When SrPdSn$_{4}$ (Cmcm) is calculated with DFT (r2SCAN), the bare intraband plasma frequency ħω_p is 4.66 eV, the smallest principal value of unscreened ħω_p is 4.39 eV, the lowest plasmon energy ħω_pl is 12.84 eV, the plasmonic FOM (−Re ε/Im ε) at 633 nm is 0.77, the solar absorptance α$_{s}$ (opaque) is 29 % and the T$_{lum}$ (film thickness 10 nm) is 22 %.
We ran DFT (r2SCAN) on CaPd$_{4}$P$_{2}$ (Cmmm) and found that its bare intraband plasma frequency ħω_p is 3.73 eV, its smallest principal value of unscreened ħω_p is 3.40 eV, its lowest plasmon energy ħω_pl is 14.27 eV, its plasmonic FOM (−Re ε/Im ε) at 633 nm is 0.27, its solar absorptance α$_{s}$ (opaque) is 39 % and its T$_{lum}$ (film thickness 10 nm) is 31 %.
We ran DFT (r2SCAN) on SrPt$_{4}$ZnSb (R$\bar{3}$) and found that its bare intraband plasma frequency ħω_p is 2.22 eV, its smallest principal value of unscreened ħω_p is 1.92 eV, its lowest plasmon energy ħω_pl is 13.11 eV, its solar absorptance α$_{s}$ (opaque) is 41 %, its T$_{lum}$ (film thickness 10 nm) is 18 % and its bandwidth of hyperbolic dispersion is 0.00 eV.
We ran DFT (r2SCAN) on Ni$_{3}$PS (P2$_{1}$/m) and found that its bare intraband plasma frequency ħω_p is 3.62 eV, its smallest principal value of unscreened ħω_p is 2.75 eV, its lowest plasmon energy ħω_pl is 4.34 eV, its transparency bandwidth above the plasmon resonance is 0.00 eV, its plasmonic FOM (−Re ε/Im ε) at 633 nm is 0.32 and its solar absorptance α$_{s}$ (opaque) is 40 %.
We ran DFT (r2SCAN) on Ni$_{2}$In$_{3}$ (P$\bar{3}$m1) and found that its bare intraband plasma frequency ħω_p is 5.18 eV, its smallest principal value of unscreened ħω_p is 4.35 eV, its lowest plasmon energy ħω_pl is 12.52 eV, its solar absorptance α$_{s}$ (opaque) is 45 %, its T$_{lum}$ (film thickness 10 nm) is 25 % and its bandwidth of hyperbolic dispersion is 0.00 eV.
When La$_{3}$Ga$_{4}$Si$_{4}$ (C2/m) is calculated with DFT (r2SCAN), the bare intraband plasma frequency ħω_p is 4.27 eV, the smallest principal value of unscreened ħω_p is 2.57 eV, the lowest plasmon energy ħω_pl is 14.02 eV, the plasmonic FOM (−Re ε/Im ε) at 633 nm is 0.11, the solar absorptance α$_{s}$ (opaque) is 39 % and the T$_{lum}$ (film thickness 10 nm) is 24 %.
When PdIr$_{3}$Se$_{8}$ (C2/m) is calculated with r2SCAN+rVV10, the bare intraband plasma frequency ħω_p is 3.62 eV, the smallest principal value of unscreened ħω_p is 2.90 eV, the lowest plasmon energy ħω_pl is 21.77 eV, the solar absorptance α$_{s}$ (opaque) is 48 %, the T$_{lum}$ (film thickness 10 nm) is 35 % and the bandwidth of hyperbolic dispersion is 0.00 eV.
We ran DFT (r2SCAN) on La$_{2}$HfIn$_{9}$ (P4/mmm) and found that its bare intraband plasma frequency ħω_p is 4.53 eV, its smallest principal value of unscreened ħω_p is 4.15 eV, its lowest plasmon energy ħω_pl is 12.03 eV, its plasmonic FOM (−Re ε/Im ε) at 633 nm is 0.58, its solar absorptance α$_{s}$ (opaque) is 30 % and its T$_{lum}$ (film thickness 10 nm) is 19 %.
We ran DFT (r2SCAN) on Mg$_{2}$AuGa$_{8}$ (P4/mmm) and found that its bare intraband plasma frequency ħω_p is 7.58 eV, its smallest principal value of unscreened ħω_p is 6.87 eV, its lowest plasmon energy ħω_pl is 13.86 eV, its plasmonic FOM (−Re ε/Im ε) at 633 nm is 1.2, its solar absorptance α$_{s}$ (opaque) is 16 % and its T$_{lum}$ (film thickness 10 nm) is 11 %.
When LaScTaIr2 (I-4m2) is calculated with DFT (r2SCAN), the bare intraband plasma frequency ħω_p is 3.00 eV, the smallest principal value of unscreened ħω_p is 2.52 eV, the lowest plasmon energy ħω_pl is 12.62 eV, the plasmonic FOM (−Re ε/Im ε) at 633 nm is 0.05, the solar absorptance α$_{s}$ (opaque) is 46 % and the T$_{lum}$ (film thickness 10 nm) is 28 %.
When Ge$_{2}$SbSe$_{3}$ (P2$_{1}$/m) is calculated with r2SCAN+rVV10, the bare intraband plasma frequency ħω_p is 1.89 eV, the smallest principal value of unscreened ħω_p is 0.79 eV, the lowest plasmon energy ħω_pl is 0.70 eV, the transparency bandwidth above the plasmon resonance is 0.00 eV, the solar absorptance α$_{s}$ (opaque) is 61 % and the T$_{lum}$ (film thickness 10 nm) is 32 %.
When CaMgCu$_{2}$Si$_{2}$ (P$\bar{3}$m1) is calculated with DFT (r2SCAN), the bare intraband plasma frequency ħω_p is 4.88 eV, the smallest principal value of unscreened ħω_p is 4.42 eV, the lowest plasmon energy ħω_pl is 1.87 eV, the transparency bandwidth above the plasmon resonance is 0.00 eV, the solar absorptance α$_{s}$ (opaque) is 47 % and the T$_{lum}$ (film thickness 10 nm) is 40 %.